Simulation summary

crystal, symmetry, theory, remark, result, measured
tetragonal Pb2LiF5, I4_1/a, hybrid DFT (HSE06), -, calculated direct gap E_g^dir 5.62 eV, -
orthorhombic C2N2Se3, Pnma, r2SCAN+D4, -, calculated direct gap E_g^dir 2.23 eV, -
tetragonal TaHfCrO6, P4_2nm, DFT (PBE), -, magnetic moment per atom 0.0 μB/atom, -
chalcopyrite-type NaPN2, -, hybrid DFT (HSE06), -, calculated direct gap E_g^dir 6.31 eV; calculated density 3.17 g/cc, -
wurtz-stannite Ag2HgGeS4, Pmn21, hybrid DFT (HSE06), -, calculated band gap 1.3 eV, -
monoclinic BiNa4KO5, C2/m, r2SCAN+rVV10, -, bulk modulus 41 GPa, -
monoclinic KNbAs2O8, C2/m, "a learned potential, harmonic, on a structure that the potential relaxed and DFT didn't", -, "lowest Γ-point optical phonon frequency from a machine-learned potential (negative if imaginary) 63 cm⁻¹; highest zone-centre mode wavenumber from an ML force field neglecting LO/TO splitting 1023 cm⁻¹; lowest cell-doubling zone-boundary phonon frequency (MLIP, imaginary modes shown as negative) -47 cm⁻¹; most negative phonon frequency (MLIP, 0 if no imaginary modes) -47 cm⁻¹; highest phonon frequency from a machine-learned interatomic potential 1023 cm⁻¹", -
tetragonal LiKS, P4/nmm, hybrid DFT (HSE06), -, calculated band gap 4.2 eV, -
half-Heusler LiMgP, F-43m, DFT (PBEsol), -, band gap temperature coefficient near 300 K at fixed lattice -0.263 meV/K; PBEsol high-frequency dielectric constant 7.5; static dielectric constant (PBEsol) 12.4; average polar phonon energy (PBEsol) 49 meV, -
rock-salt caesium bromide, -, r2SCAN+rVV10, -, calculated direct gap E_g^dir 4.87 eV, "CsBr (CsCl type, Pm-3m): band gap 7.3 eV (mostly low-temperature values)"
NaCaCrH6, F-43m, DFT (r2SCAN), -, cell volume per atom 11 Å³ per atom, -
tetragonal Co8Fe4La, I4/mmm, DFT (r2SCAN), -, heat of formation 0.0 eV per atom, -
SrHgO2, R-3m, DFT (r2SCAN), -, bulk modulus 63 GPa, -
orthorhombic RhSm3, Pnma, DFT (PBE), -, calculated density 8.04 g/cc; formation energy with respect to competing phases -5 meV atom⁻¹; N(E_F) 1.02 per eV per atom, -
Pb3(CO3)2(OH)2, C2, r2SCAN+rVV10, -, calculated band gap 4.3 eV, -
rhombohedral CrRbH4, R3m, DFT (r2SCAN), -, heat of formation -0.1 eV per atom, -
Te15Br2Cl2, P1, r2SCAN+rVV10, -, cell volume per atom 35 Å³ per atom, -
PmMg2Zn4, I4/mmm, DFT (r2SCAN), 4f moments left out, magnetic moment per atom 0.0 μB/atom, -
rhombohedral V2Zr2ScF15, R3c, r2SCAN+U, the magnetic order is undecided, magnetic moment per atom 0.0 μB/atom, -
ScAlSi, Cmcm, DFT (r2SCAN), -, magnetic moment per atom 0.0 μB/atom, -
NaCl-type lanthanum monobismuthide, -, the RPA on formation and cohesion (on PBEsol's orbitals), -, formation energy E_f at the RPA level -1.17 eV per atom, formation enthalpy -53 kcal/mol (NaCl type)
cubic RuScSr2O6, Fm-3m, DFT (r2SCAN), -, heat of formation -2.8 eV per atom, -
tetragonal Zn2AuPt2Cr, P4mm, DFT (PBE), -, cell volume per atom 15 Å³ per atom, -
tetragonal Ag2Cs4F11, P4mm, DFT (r2SCAN), -, cell volume per atom 22 Å³ per atom, -
tetragonal LuLiC, P4/nmm, DFT (r2SCAN), -, cell volume per atom 13 Å³ per atom, -
Mn4NBr5, P1, r2SCAN+U+rVV10, -, largest atom-resolved magnetic moment 4.04 Bohr magnetons; saturation magnetic polarisation J_s 0.23 T; min(E_non-FM) − E_FM -98 meV per magnetic atom, -
tetragonal Os2SrSi2, I4/mmm, DFT (r2SCAN), -, cell volume per atom 18 Å³ per atom, -
tetragonal NiHoBC, P4/nmm, DFT (PBE), -, G-modulus 90.8 GPa; Young's modulus E 230 GPa, -
monoclinic K2VF5·H2O, C2/c, r2SCAN+U, -, calculated density 2.70 g/cc; formation energy with respect to competing phases -10 meV atom⁻¹, -
trigonal ThLiNaN2, P-3m1, HSE06+D3, -, magnetic moment per atom 0.0 μB/atom, -
orthorhombic Mn2BiAgO6, Imma, DFT (PBE), -, calculated density 7.19 g/cc; formation energy with respect to competing phases 121 meV atom⁻¹; cohesive energy 4.37 eV per atom; N(E_F) 0.39 per eV per atom, -
monoclinic silicon tetrahydride, P2_1/c, r2SCAN+D4, -, magnetic moment per atom 0.0 μB/atom, -